Simulation summary

1. Hf5Zr2N2 in C2/m: DFT (r2SCAN) calculated energy band gap 0.00 eV
2. monoclinic K₂PmBiSe₄ (potassium promethium bismuth selenide) in No. 10: r2SCAN+rVV10 (remark: 4f levels left out) calculated lowest direct bandgap 2.24 eV
3. tetragonal intermetallic Y₂ZrGa₉ in No. 123: DFT (r2SCAN) (remark: metallic, and in good metals electrons carry most of the heat) bulk/shear modulus ratio 2.09, longitudinal acoustic velocity 4.46 km s⁻¹, shear-wave speed cs 2.41 km s⁻¹, mean sound velocity vm 2.69 km s⁻¹, Debye temperature TD 304 K, κ_min 0.74 W m⁻¹ K⁻¹
4. La2IrInC in P4/mmm: DFT (r2SCAN) La 5d contribution to N(EF) in states per eV per La atom 0.53, La 4f contribution to N(EF) in states per eV per La atom 0.12, Ir 5d contribution to N(EF) in states per eV per Ir atom 0.55, In 5s contribution to N(EF) in states per eV per In atom 0.055, In 5p contribution to N(EF) in states per eV per In atom 0.74, C 2p contribution to N(EF) in states per eV per C atom 0.20